Simulation summary

(111)-oriented CoSi2 with a bare surface ending in the atomic planes Si, Co, Si, F atom (in F5W; bonded to W, and to Si of the surface; one of 2 alike) of reacted WF6 (split into F5W (on Co and Si) and F (on Si)), adsorbate coverage of 0.91 per nm² by RPBE ΔSCF on r2SCAN+rVV10 geometries (remark: its lab check passed, but had no case like this; other products may be lower) → BE(F 1s) relative to the Fermi edge with single-line experimental calibration 685.36 eV